Computed values

When Tc3Al (P63/mmc) is calculated with PBEsol with the coupling to phonons, the γ is 21.41 mJ/(mol K²). When NSc₃Tl (#221) is calculated with PBEsol with the coupling to phonons, the γ is 6.19 mJ/(mol K²). We ran PBEsol with the coupling to phonons on GeLaPd (#109) and found that its γ is 7.16 mJ/(mol K²). When InMo₂Ti₃ (#123) is calculated with PBEsol with the coupling to phonons, the γ is 18.83 mJ/(mol K²). We ran PBEsol with the coupling to phonons on B₃C₅Y₂ (#38) and found that its γ is 6.45 mJ/(mol K²). We ran PBEsol with the coupling to phonons on Li₂Na (#227) and found that its γ is 4.23 mJ/(mol K²). We ran PBEsol with the coupling to phonons on ScHf3Ti2C (R3m) and found that its γ is 17.44 mJ/(mol K²). We ran PBEsol with the coupling to phonons on AcCaIr₃Ru (#160) and found that its γ is 31.58 mJ/(mol K²). We ran PBEsol with the coupling to phonons on GeY (#62) and found that its γ is 2.71 mJ/(mol K²). When Si₂Th (#141) is calculated with PBEsol with the coupling to phonons, the γ is 8.42 mJ/(mol K²). We ran PBEsol with the coupling to phonons on Li2HgSn (Fm-3m) and found that its γ is 5.63 mJ/(mol K²). We ran PBEsol with the coupling to phonons on H₆NaPt₂Sr (#123) and found that its γ is 4.25 mJ/(mol K²).